Calculated properties

Compound; Space group; Case; Method; Result
bismuth tetratitanate (Bi₂Ti₄O₁₁); C2/c, No. 15; -; r2SCAN; r2SCAN electronic dielectric constant 6.02
lanthanum stannate (La₂Sn₂O₇); Fd3̄m, No. 227; temperature: 300, grain: 20, mass of: La, mass: 175.0; Boltzmann equation in PET-MAD, on a structure that the potential relaxed and DFT didn't, with La's mass set to 175; "coherence fraction κC/κL at 300 K (MLIP, BTE, one element's mass changed) 8.38 %; 4ph share of the total scattering rate of heat-carrying phonons at 300 K (phonon BTE with an ML potential, mass substitution on one element) 15.1 %; phonon MFP at 50% κL accumulation at 300 K from the MLIP-based BTE with the atomic mass of one element modified 62.4 nm; a-axis phonon thermal conductivity κph at T = 300 K (Boltzmann transport, machine-learned force field, one element's mass artificially changed) 5.56 W/(m·K); lattice thermal conductivity along the b axis at 300 K from the Boltzmann transport equation using a machine-learning potential with the atomic mass of one element changed 5.56 W/(m·K); phonon thermal conductivity in the c direction at 300 K from the Boltzmann transport equation using a machine-learned interatomic potential, with one element's mass altered 5.56 W/(m·K)"